r2SCAN+rVV10 run on normal Si-O bond near the interface of a-Al₂O₃ on a-SiO₂, 0.4 Å into the amorphous Al2O3 from interface 1, total charge 0, reaction: Si-O + H2 → Si-H + H-O (remark: one path at one site in one model; more than one step, with one saddle converged; not checked against measurements) finished: saddle-point energy relative to the neutral site and H₂ at infinite separation = 2.98 eV
hybrid DFT (HSE06) run on regular Si-O bond near the interface of an amorphous SiO₂ film on β-Ga₂O₃(2̄01), 1.7 Å into the amorphous SiO2 from interface 1, total charge 0, reaction: Si-O + H2 → Si-H + H-O (remark: one path at one site in one model; the bonds that change differ from those named; an end point may not be fully relaxed; more than one step, with one saddle converged; not checked against measurements) finished: saddle-point energy relative to the neutral site and H₂ at infinite separation = 1.82 eV
DFT (r2SCAN) run on a regular In-O bond near the interface of Al2O3 on cation-terminated In0.5Ga0.5As(001), 0.5 Å into the amorphous Al2O3 from interface 1, the upper cation-terminated (001) face of In0.5Ga0.5As against Al2O3, total charge 0, reaction: among the atoms of In-O + H2, a step that breaks As-In, As-In, Ga-O, In-O and H-H and forms In-O, In-O, Ga-H and O-H (remark: one path at one site in one model; a more direct path may be much lower; not checked against measurements) finished: saddle-point energy relative to the neutral site and H₂ at infinite separation = 1.06 eV